1. Mo2SSe9Sn3 in P3m1: rev-vdW-DF2 N(E) within ~0.4 eV of EF 0.409 states/eV per atom
2. As3B6InN4 in Imm2: DFT-PBEsol N(E) within ~0.4 eV of EF 0.093 states/eV per atom
3. Hf9Pd11 in I4/m, on the lattice of Hf9Ni11: DFT-HSE06 N(E) within ~0.4 eV of EF 0.485 states/eV per atom
4. NbS7SeW3 in P3m1, +1.5% biaxial strain in the (0001) plane: optB88-vdW N(E) within ~0.4 eV of EF 0.210 states/eV per atom